Computed values

PBEsol predicts that In2Ga3AlSb6 (P3m1) has a bulk modulus of 47 GPa.
PBEsol predicts that Hg6S4SeTe (P3m1) has a bulk modulus of 54 GPa.